First-principles data

crystal & symmetry & system & method & magnetization M [μB/atom] \\
\hline
CrHfAs2 & P-3m1, No. 164 & under biaxial strain of -1% in the (0001) plane & HSE06 hybrid DFT & 0.00 \\
D03 Fe3Ga & Fm-3m & - & WC & 1.56 \\